First-principles data

Sc6Mg2C in Fm-3m, No. 225 / r2SCAN+rVV10 / magnetic moment 0.06 μB per atom